DFT results

When the (010) surface of Ta2WMo2 (space group Fmmm) (4.6 Å film) is calculated with r2SCAN, the WF is 4.6 eV.
We ran PBE on the (010) surface of Fe2Ni3Al5 (space group C2/m) (7.9 Å film) (remark: doubtful) and found that its WF is 4.9 eV.
When a slab model of the (001) surface of TiSe (titanium selenide) (film thickness ~9 Å) is calculated with PBE, the WF is 3.9 eV.
When the (101) surface of tetragonal RuNiSi4 (ruthenium nickel silicide) (space group #123) (slab thickness = 9.6 Å) is calculated with PBE, the WF is 5.0 eV.
When the (0001) surface of hexagonal NbSi2 (slab thickness = 4.4 Å) is calculated with r2SCAN, the WF is 4.3 eV. Measurements on NbSi2 (P6222) find a work function of 4.2 eV.
We ran PBEsol on the (10-10) surface of SiC (space group P63/mmc) (9.9 Å film) and found that its WF is 6.0 eV. Experimentally, SiC (phase not stated) has a work function of 3.5 eV (thermionic emission).
We ran PBE on the (101) surface of SrFe2As2 (space group I4/mmm) (11.3 Å film) (remark: doubtful) and found that its WF is 4.3 eV.
When a slab model of the (10-10) surface of ScAgGe (scandium silver germanide) (~8 Å thick, indexed on the ordered crystal's axes) is calculated with PBEsol, the WF is 3.8 eV.
When a slab model of the (110) surface of Ru-Ni-Al compound RuNiAl2 (roughly 10 Å in thickness, outermost Al sites occupied by Si) is calculated with r2SCAN, the WF is 4.9 eV.
We ran PW91 on the (11-20) surface of hexagonal MoP (slab thickness = 4.9 Å) and found that its WF is 4.8 eV.
When tellurium-site arsenic in a sheet of HfSeTe (dopant: As, 25%) is calculated with PBEsol (remark: doubtful), the WF is 5.3 eV.
We ran LDA on a 2D sheet of ordered Zr1.5Ti0.5Te2P and found that its WF is 5.3 eV.
We ran PBE on a neutral Hf vacancy in a sheet of HfSSe (under +2.4% of biaxial strain in its plane, 36-atom cell) (remark: doubtful) and found that its WF is 6.2 eV.
We ran PW91 on the (010) surface of orthorhombic LiTaO3 (lithium tantalum oxide) (space group #63) (slab thickness = 3.8 Å) and found that its WF is 5.6 eV.
When a slab model of the (010) surface of TiSi (titanium silicide) (film thickness ~8 Å) is calculated with PBEsol, the WF is 3.6 eV.
We ran PBE on a slab model of the (010) surface of ordered WGe0.5Si1.5 (approximately 12 Å in thickness, {110}-oriented in the parent tetragonal frame, platinum in place of the outermost germanium) and found that its WF is 4.7 eV.